crystal  symmetry  functional  result
tetragonal ordered ZrZnAgIn0.5Al0.5  P-4m2, #115  optB88-vdW  D(E) averaged from about 0.2 eV below to about 0.2 eV above EF 0.387 states/eV per atom
tetragonal ZrNi2Ge2  I4/mmm, #139  PBEsol  D(E) averaged from about 0.2 eV below to about 0.2 eV above EF 0.648 states/eV per atom; G_VRH 62.66 GPa; aggregate Young's modulus Y (VRH) 166.9 GPa; C11 225.8 GPa; C12 115.3 GPa; C13 140.3 GPa